DFT results

non-spin-polarized r2SCAN+rVV10//rev-vdW-DF2 in VASP run on splitting of SiCl₂N(CH₃)₂* into SiClN(CH₃)₂* and Cl* on the PtSi(011) facet (remark: the same calculation in rev-vdW-DF2 missed its lab check; these minima needn't be the lowest) finished: intrinsic forward barrier from the minimum immediately before the transition state = 0.559 eV, reverse E_a from the product-side minimum next to the TS = 0.856 eV
non-spin-polarized r2SCAN+rVV10//rev-vdW-DF2 in VASP run on CH₂NH₂(a) → CHNH₂(a) + H(a) on the W(110) facet (remark: the same calculation in rev-vdW-DF2 missed its lab check; these minima needn't be the lowest) finished: intrinsic forward barrier from the minimum immediately before the transition state = 0.551 eV, reverse E_a from the product-side minimum next to the TS = 1.066 eV
non-spin-polarized r2SCAN+rVV10//rev-vdW-DF2 run on CH₂C(O)O* + O* → CHC(O)O* + OH* step on the (321) surface of Mo (remark: the same calculation in rev-vdW-DF2 missed its lab check; these minima needn't be the lowest) finished: intrinsic forward barrier from the minimum immediately before the transition state = 1.230 eV, reverse E_a from the product-side minimum next to the TS = 0.565 eV
non-spin-polarized r2SCAN+rVV10//rev-vdW-DF2 run on reaction CH3CHC* → CH2CHC* + H* on hexagonal MoSi2(10-11) (remark: the same calculation in rev-vdW-DF2 missed its lab check; these minima needn't be the lowest) finished: intrinsic forward barrier from the minimum immediately before the transition state = 1.442 eV, reverse E_a from the product-side minimum next to the TS = 0.802 eV
non-spin-polarized r2SCAN+rVV10//rev-vdW-DF2 in VASP run on reaction SiCl3* → SiCl2* + Cl* on C49-TiSi2(021) (remark: the same calculation in rev-vdW-DF2 missed its lab check; these minima needn't be the lowest) finished: intrinsic forward barrier from the minimum immediately before the transition state = 0.042 eV, reverse E_a from the product-side minimum next to the TS = 0.325 eV
non-spin-polarized r2SCAN+rVV10//rev-vdW-DF2 in VASP run on the reaction CH2NH2* → CH2NH* + H* on β-Mo2N(001) (remark: the same calculation in rev-vdW-DF2 missed its lab check; these minima needn't be the lowest) finished: intrinsic forward barrier from the minimum immediately before the transition state = 1.119 eV, reverse E_a from the product-side minimum next to the TS = 0.986 eV
non-spin-polarized r2SCAN+rVV10//rev-vdW-DF2 run on the reaction CH2CHCHC* → CHCHCHC* + H* on NbSi2(10-12) (remark: the same calculation in rev-vdW-DF2 missed its lab check; these minima needn't be the lowest) finished: intrinsic forward barrier from the minimum immediately before the transition state = 0.699 eV, reverse E_a from the product-side minimum next to the TS = 0.969 eV
non-spin-polarized r2SCAN+rVV10//rev-vdW-DF2 in VASP run on splitting of Al(CH₃)₂ClF* into Al(CH₃)₂F* and Cl* on the Al₃Ti(110) facet (remark: the same calculation in rev-vdW-DF2 missed its lab check; these minima needn't be the lowest) finished: intrinsic forward barrier from the minimum immediately before the transition state = 0.145 eV, reverse E_a from the product-side minimum next to the TS = 0.210 eV
non-spin-polarized r2SCAN+rVV10//rev-vdW-DF2 in VASP run on CH₃CHCHC(a) → CH₂CHCHC(a) + H(a) on the Ir(211) facet (remark: the same calculation in rev-vdW-DF2 missed its lab check; these minima needn't be the lowest) finished: intrinsic forward barrier from the minimum immediately before the transition state = 0.434 eV, reverse E_a from the product-side minimum next to the TS = 0.873 eV
non-spin-polarized r2SCAN+rVV10//rev-vdW-DF2 run on CH₃NH₂(a) → CH₃NH(a) + H(a) on the Cu(111) facet (remark: the same calculation in rev-vdW-DF2 missed its lab check; these minima needn't be the lowest) finished: intrinsic forward barrier from the minimum immediately before the transition state = 1.589 eV, reverse E_a from the product-side minimum next to the TS = 0.911 eV
non-spin-polarized r2SCAN+rVV10//rev-vdW-DF2 in VASP run on splitting of CHOH* into COH* and H* on the RhAl(110) facet (remark: the same calculation in rev-vdW-DF2 missed its lab check; these minima needn't be the lowest) finished: intrinsic forward barrier from the minimum immediately before the transition state = 0.498 eV, reverse E_a from the product-side minimum next to the TS = 0.882 eV
non-spin-polarized r2SCAN+rVV10//rev-vdW-DF2 in VASP run on reaction CNH* → NH* + C* on Al3Sc(111) (remark: the same calculation in rev-vdW-DF2 missed its lab check; these minima needn't be the lowest) finished: intrinsic forward barrier from the minimum immediately before the transition state = 0.283 eV, reverse E_a from the product-side minimum next to the TS = 1.124 eV